Simulation summary

Crystal & System & Method & Remark & Log10 of the net rate per site in s⁻¹, ignoring competing reactions (150 °C) & Log10 of the net rate per site in s⁻¹, ignoring competing reactions (250 °C) & Log10 of the net rate per site in s⁻¹, ignoring competing reactions (350 °C) & Log10 of the net rate per site in s⁻¹, ignoring competing reactions (450 °C) \\
\hline
amorphous MoO3 with 4.1 OH per nm² (a model of molybdenum's native oxide) & reaction O-H* + Hf(NO3)4 → O-Hf(NO3)3* + HNO3, 1.46 nm² cell, gas at 10 Pa & transition-state theory on optB88-vdW//r²SCAN+rVV10 & r2SCAN+rVV10 missed its lab check on sticking probabilities; a structure isn't fully relaxed; one patch of a glass that a learned potential made & 4.1 & 4.0 & 4.0 & 3.7 \\